Simulation summary

Crystal & Space group & System & Functional & Remark & Result & measured \\
\hline
RbKCu2C4 & P-4m2 & 1 + 1 superlattice & MS-PBEl & doubtful & directionally averaged hole effective mass (harmonic mean) 1.183 mₑ & - \\
Ga$_{4}$P$_{2}$AsSb & No. 82 & - & rSCAN & - & directionally averaged hole effective mass (harmonic mean) 0.207 mₑ & - \\
MgPb2SnSe2S2 & P21/m & 2 + 2 superlattice & DFT-PBEsol & doubtful: the gap is so narrow that the bands may be inverted & directionally averaged hole effective mass (harmonic mean) 0.174 mₑ & - \\
Ga2AlInPAs3 & Pm & 1 + 1 superlattice & DFT-r2SCAN & doubtful & directionally averaged hole effective mass (harmonic mean) 0.184 mₑ & - \\
Rb2ZrBr6 & Fm-3m & - & DFT-PBEsol & doubtful & directionally averaged hole effective mass (harmonic mean) 1.118 mₑ & - \\
IrSnS & P21/c & - & DFT-HSE06 & - & directionally averaged hole effective mass (harmonic mean) 0.370 mₑ & - \\
KCuC2 & P42/mmc & - & DFT-PBEsol & doubtful & directionally averaged hole effective mass (harmonic mean) 0.998 mₑ & - \\
Na$_{4}$SiGeO$_{6}$ & No. 8 & 1 + 1 superlattice & DFT (LDA) & - & directionally averaged hole effective mass (harmonic mean) 3.402 mₑ; modulus of rigidity (Hill average) 32.18 GPa; VRH Young's modulus 83.74 GPa; highest Γ-point phonon frequency of the simulation cell 1003 cm^-1; Poisson's ratio (Hill) 0.301; v$_{L}$ (polycrystal) 6.010 km s⁻¹ & - \\
In$_{2}$BrCl & No. 47 & 3 + 3 superlattice & DFT-PBEsol & doubtful & directionally averaged hole effective mass (harmonic mean) 0.234 mₑ & - \\
ScAlO$_{3}$ & No. 221 & - & MS2 & - & directionally averaged hole effective mass (harmonic mean) 0.664 mₑ & - \\
ZrTiCl$_{4}$Br$_{4}$ & No. 2 & 2 + 2 superlattice & rev-vdW-DF2 & doubtful & directionally averaged hole effective mass (harmonic mean) 1.321 mₑ & - \\
NbSeSH & No. 160 & 1 + 1 superlattice & rev-vdW-DF2 & - & directionally averaged hole effective mass (harmonic mean) 1.098 mₑ; modulus of rigidity (Hill average) 38.29 GPa; VRH Young's modulus 94.39 GPa; elastic stiffness coefficient c$_{11}$ 220.2 GPa; elastic stiffness coefficient c$_{12}$ 64.41 GPa; elastic stiffness coefficient c$_{13}$ 12.87 GPa & - \\
SrAgBiSe$_{3}$ & No. 11 & - & DFT-PBEsol & - & directionally averaged hole effective mass (harmonic mean) 1.186 mₑ & - \\
cubic LaAlO$_{3}$ & No. 221 & - & rSCAN & doubtful & directionally averaged hole effective mass (harmonic mean) 0.926 mₑ & - \\
CaO$_{2}$ & No. 139 & - & DFT-r2SCAN & doubtful: two programs disagree under PBEsol & directionally averaged hole effective mass (harmonic mean) 2.003 mₑ & - \\
Cd$_{4}$MgHgSe$_{4}$Te$_{2}$ & No. 31 & 2 + 2 superlattice & PBEsol+D3 & - & directionally averaged hole effective mass (harmonic mean) 0.168 mₑ & - \\
Gd2VAsO8 & I-4m2 & 1 + 1 superlattice & optB88-vdW+U+SOC & doubtful & directionally averaged hole effective mass (harmonic mean) 4.107 mₑ & - \\
Ca2MoSeO8 & I-4 & 1 + 1 superlattice & SG4 & doubtful & directionally averaged hole effective mass (harmonic mean) 4.472 mₑ & - \\
InGaP2 & Cmmm & 1 + 1 superlattice & DFT-HSE06 & - & directionally averaged hole effective mass (harmonic mean) 0.262 mₑ & - \\
chalcopyrite CuGaSe$_{2}$ & - & - & DFT-r2SCAN & - & directionally averaged hole effective mass (harmonic mean) 0.211 mₑ & hole mass 1.2 m_e \\
CaSn$_{2}$S$_{3}$ & No. 164 & - & DFT-r2SCAN & - & directionally averaged hole effective mass (harmonic mean) 0.206 mₑ & - \\
Sc3InSe6 & R3 & - & MGGAC & - & directionally averaged hole effective mass (harmonic mean) 0.439 mₑ & - \\
orthorhombic ordered ZnTe$_{0.25}$S$_{0.25}$Se$_{0.5}$ & P222$_{1}$ & 2 + 2 superlattice & DFT-r2SCAN & - & directionally averaged hole effective mass (harmonic mean) 0.310 mₑ & - \\
CsSnI$_{3}$ & No. 160 & - & LAK & doubtful: the k-mesh, or the interpolation on it, may be too coarse & directionally averaged hole effective mass (harmonic mean) 0.059 mₑ & - \\